Calculated properties

## bare Ru(0001) versus methylated amorphous SiO2 (a model of SiOCH), with 2.8 Si-CH3 and 1.4 OH per nm², initial uptake of bis(ethylcyclopentadienyl)ruthenium after the inhibitor (dimethylamino)trimethylsilane (100 Pa; a layer with a one-molecule gap in each cell wherever it stays, which leaves SiOCH with none), precursor supplied at 10 Pa
transition-state theory on r2SCAN+rVV10 (no better than guessing on published processes) results
remark: this method missed its lab check on sticking probabilities; first steps on ideal surfaces, not a film's selectivity; one patch of a glass that a learned potential made; the slab may have a lower form; this approach missed its lab check on selectivity; uptake on Ru(0001) may be too high; uptake on SiOCH may be too high
log10 of the ratio of the uptake rate on Ru(0001) to that on SiOCH at 250 °C: 18.6
log10 of the ratio of the uptake rate on Ru(0001) to that on SiOCH at 350 °C: 15.6